First-principles data

We ran PBEsol on the hexagonal Ca-Y-Pd-Al compound CaYPd$_{4}$Al$_{2}$ (11$\bar{2}$0) surface in P$\bar{6}$m2, hexagonal (d$_{slab}$ = 6.5 Å) and found that its density of electronic states g(E) within roughly 0.2 eV on either side of the Fermi level is 0.532 states/eV per atom.
We ran r2SCAN+D3(BJ) on trigonal scandium indium nitride (ScIn$_{2}$N$_{3}$) in P$\bar{3}$m1, trigonal and found that its calculated largest energy gap near the Fermi level is 1.712 eV and its calculated E$_{LUMO}$ − E$_{HOMO}$ is 1.712 eV.